Computed values

| Formula | System | Theory | Remark | Result |
|---|---|---|---|---|
| gaseous TaF2(OH)⁻ | doublet, anion of: difluoro(hydroxo)tantalum | ωB97X-D3(BJ) | - | q_Hirshfeld(Ta) -0.05 e; net charge on each F atom from Hirshfeld population analysis -0.32 e; OH group charge (Hirshfeld) -0.32 e; Hirshfeld atomic spin population of tantalum 0.92; Hirshfeld spin population on each F atom 0.01; spin population (Hirshfeld) of the hydroxido ligand 0.05 |
| gaseous TaCl3⁺ | doublet, cation of: tantalum trichloride | ωB97X-D3(BJ) | - | q_Hirshfeld(Ta) 0.83 e; net charge on each Cl atom from Hirshfeld population analysis 0.06 e; Hirshfeld atomic spin population of tantalum 0.99; Hirshfeld spin population on each Cl atom 0.00 |
| gaseous Ta(SH)2 | name: bis(sulfanyl)tantalum | ωB97X-D3(BJ) | a ground state's spin is unsure | q_Hirshfeld(Ta) 0.22 e; net charge on each mercapto group from Hirshfeld population analysis -0.11 e; Hirshfeld atomic spin population of tantalum 0.99; Hirshfeld spin population on each sulfanyl ligand 0.01 |
| gaseous TaEt⁻ | quartet, anion of: ethyltantalum | ωB97X-D3(BJ) | - | q_Hirshfeld(Ta) -0.57 e; q_Hirshfeld(Et) -0.43 e; Hirshfeld atomic spin population of tantalum 2.90; Hirshfeld spin population summed over the atoms of the ethyl ligand 0.10 |
| gaseous TaCl4(NHMe)⁺ | doublet, cation of: tetrachloro(methylamido)tantalum | ωB97X-D3(BJ) | - | q_Hirshfeld(Ta) 0.69 e; net charge on each Cl atom from Hirshfeld population analysis -0.01 e; Hirshfeld charge on the methylamido ligand 0.33 e; Hirshfeld atomic spin population of tantalum 0.01; Hirshfeld spin population on each Cl atom 0.01; Hirshfeld spin population on the methylamido ligand 0.92 |
| gaseous TaF4(OH)⁻ | doublet, anion of: tetrafluoro(hydroxo)tantalum | ωB97X-D3(BJ) | - | q_Hirshfeld(Ta) 0.59 e; least positive Hirshfeld charge at a single F center -0.36 e; highest Hirshfeld charge on any F atom -0.30 e; OH group charge (Hirshfeld) -0.28 e; Hirshfeld atomic spin population of tantalum 0.83; lowest Hirshfeld spin population on a single F atom 0.01 |
| gaseous TaF5(OMe2)⁺ | doublet, in loosely held pieces, cation of: (dimethyl ether)pentafluorotantalum | ωB97X-D3(BJ) | - | q_Hirshfeld(Ta) 1.07 e; least positive Hirshfeld charge at a single F center -0.26 e; highest Hirshfeld charge on any F atom -0.17 e; Hirshfeld atomic spin population of tantalum 0.00; Hirshfeld spin population on each F atom 0.00 |
| gaseous TaCl4(OMe) | name: tetrachloro(methoxo)tantalum | ωB97X-D3(BJ) | - | q_Hirshfeld(Ta) 0.66 e; least positive Hirshfeld charge at a single Cl center -0.20 e; highest Hirshfeld charge on any Cl atom -0.12 e; charge on the MeO ligand from Hirshfeld population analysis -0.06 e |
| gaseous TaF4(NHMe)⁻ | doublet, anion of: tetrafluoro(methylamido)tantalum | ωB97X-D3(BJ) | - | q_Hirshfeld(Ta) 0.59 e; least positive Hirshfeld charge at a single F center -0.36 e; highest Hirshfeld charge on any F atom -0.30 e; Hirshfeld charge on the methylamido ligand -0.25 e; Hirshfeld atomic spin population of tantalum 0.80; lowest Hirshfeld spin population on a single F atom 0.01 |
| gaseous TaCl⁺ | quartet, cation of: tantalum monochloride | ωB97X-D3(BJ) | - | q_Hirshfeld(Ta) 0.94 e; q_Hirshfeld(Cl) 0.06 e; Hirshfeld atomic spin population of tantalum 2.97; Hirshfeld atomic spin population of chlorine 0.03 |
| gaseous TaF2Cl2⁻ | singlet, anion of: dichlorodifluorotantalum | ωB97X-D3(BJ) | - | q_Hirshfeld(Ta) 0.21 e; net charge on each F atom from Hirshfeld population analysis -0.29 e; net charge on each Cl atom from Hirshfeld population analysis -0.32 e |
| gaseous Ta(O)H(OiPr)2 | name: hydridodiisopropoxooxotantalum | ωB97X-D3(BJ) | - | q_Hirshfeld(Ta) 0.76 e; Hirshfeld partial charge on the terminal oxygen bound to the central tantalum -0.42 e; Hirshfeld partial charge on the terminal hydrogen bound to the central tantalum -0.14 e; Hirshfeld charge on each isopropoxo ligand -0.10 e |
| gaseous TaS2 | name: tantalum disulfide | ωB97X-D3(BJ) | - | q_Hirshfeld(Ta) 0.56 e; net charge on each S atom from Hirshfeld population analysis -0.28 e; Hirshfeld atomic spin population of tantalum 1.03; Hirshfeld spin population on each S atom -0.02 |
| gaseous TaCl4(StBu)⁻ | doublet, anion of: (tert-butanethiolato)tetrachlorotantalum | ωB97X-D3(BJ) | - | q_Hirshfeld(Ta) 0.40 e; least positive Hirshfeld charge at a single Cl center -0.33 e; highest Hirshfeld charge on any Cl atom -0.25 e; Hirshfeld charge on the tert-butanethiolato ligand -0.28 e; Hirshfeld atomic spin population of tantalum 0.74; lowest Hirshfeld spin population on a single Cl atom 0.01 |
| gaseous Ta(O)H(OiPr)2⁻ | doublet, anion of: hydridodiisopropoxooxotantalum | ωB97X-D3(BJ) | the ion is at best metastable | q_Hirshfeld(Ta) 0.43 e; Hirshfeld partial charge on the terminal oxygen bound to the central tantalum -0.52 e; Hirshfeld partial charge on the terminal hydrogen bound to the central tantalum -0.22 e; least positive Hirshfeld charge on one isopropoxo ligand -0.36 e; most positive Hirshfeld charge on one isopropoxo ligand -0.34 e; Hirshfeld atomic spin population of tantalum 0.81 |
| gaseous TaCl3(NH2) | name: amidotrichlorotantalum | ωB97X-D3(BJ) | - | q_Hirshfeld(Ta) 0.58 e; net charge on each Cl atom from Hirshfeld population analysis -0.18 e; stockholder (Hirshfeld) charge on the amido ligand -0.06 e; Hirshfeld atomic spin population of tantalum 0.79; Hirshfeld spin population on each Cl atom 0.05; amido ligand spin population (Hirshfeld) 0.05 |